According to transition-state theory on rev-vdW-DF2//r2SCAN+rVV10, the reaction N-H* + Hf(MeCp)2Me2 → N-Hf(MeCp)Me2* + MeCpH (Hf(MeCp)2Me2 = dimethylbis(methylcyclopentadienyl)hafnium) on AlN(0001) with 75% of the surface Al atoms bearing NH2 and 25% bearing NH3 (1.00 nm² cell, gas at 10 Pa) (remark: this method missed its lab check on sticking probabilities; a higher saddle may lie on the way; a lower path may exist; crowded by its periodic images; the polar slab has an unscreened field; with estimated vibrations) has a log10(r_net / s⁻¹) per site at 150 °C, competing reactions neglected of -25.7, a log10(r_net / s⁻¹) per site at 250 °C, competing reactions neglected of -21.2, a log10(r_net / s⁻¹) per site at 350 °C, competing reactions neglected of -18.1 and a log10(r_net / s⁻¹) per site at 450 °C, competing reactions neglected of -15.9.
According to r2SCAN+rVV10, SiH(NMe2)3 adsorbed on bare Ge(100), with buckled dimers (p(2×2)) (coverage 0.78 per nm², intact) has a surface preparation energy (distortion to the adsorption geometry) of 0.53 eV, an adsorbate preparation energy of 0.82 eV, an interaction energy of the deformed adsorbate and surface of -2.93 eV and a nonlocal dispersion contribution to the adsorption energy of -0.71 eV.